Computed values

OsP₄ (osmium tetraphosphide) (C222₁)
functional: hybrid DFT (HSE06)
remark: without LO-TO splitting
maximum zone-center phonon frequency (no LO-TO splitting): 558 cm^-1